Simulation summary

With HSE06, we obtain for the (010) surface of FeTi2Si2 [C2/m] (7.5 Å film) a net moment of 0.49 μB/atom.
With HSE06, we obtain for a slab cut parallel to the (10-10) plane of VRbBr3 (t ≈ 13 Å, outermost Rb atoms replaced with Na) a net moment of 0.60 μB/atom.